| crystal | space group | system | theory | remark | substitution energy [eV] |
|---|---|---|---|---|---|
| L12 TaRh3 | Pm-3m | In substituting for Ta, 1 in 8 | TM | doubtful | 1.39 |